Calculated properties

TiNbGe2Si2 in F222, No. 22 by PET-OMAD-S (machine-learned potential) => volume 14.9 Å³/atom
NbWB2 in Amm2, No. 38 by DFT (LDA) => volume 10.6 Å³/atom
ZrGe2Si3O12 in P1, No. 1 by DFT-PBEsol => volume 14.1 Å³/atom
PdPt3Ge2Si2 in Pm by DFT-PBEsol => volume 15.5 Å³/atom